Task: estimate the DFT (r2SCAN) result for rhombohedral Zn5CdS4Te2 (R3) (remark: without LO-TO splitting).
Answer: highest-frequency Γ mode without LO–TO splitting 314 cm-1

Q: What does vdW-DF3-opt1 give for Ag2CuAl3 (P4/mmm)?
A: The DOS near EF (about ±0.2 eV) is 0.366 states/eV per atom.